First-principles data

Crystal, Symmetry, System, Theory, Remark, Result
BaTiO2S, P4/mmm, -, B3LYP, -, calculated band-gap energy 1.85 eV
Mo3SnTe8, -, freestanding sheet, vdW-DF-C09, doubtful, work function φ 4.63 eV
In3Ga3Al2As8, P3m1, -, PET-OMat-S (machine-learned potential), -, volume 25.9 A^3/atom
AgBiSCl2, Cmcm, -, r²SCAN+D3(BJ), -, calculated direct band gap 1.334 eV
Ga3Al3N5P, P3m1, -, PBE, -, formation enthalpy -0.72 eV/atom
Au5CuSn6, P-3m1, -0.8% equibiaxial strain in (0001), PBEsol, -, calculated band-gap energy 0.00 eV
TiSiN2O, Cc, "+2.4% biaxial strain in (010), no Poisson relaxation", r2SCAN, -, ⟨σ∥⟩ (tension positive) 7.308 GPa
ScNiP, F-43m, -, LDA, -, B0 165 GPa